1. ordered YOBr0.5Cl0.5 [P4mm]: r2SCAN meta-GGA volume per atom 19.5 A^3/atom
2. FeCoAs [Pnma]: DFT (PBE) magnetic moment 0.71 Bohr magnetons per atom